With hybrid DFT (HSE06), we obtain for YCu (Cmcm, No. 63) a volume of 22.0 Å³ per atom.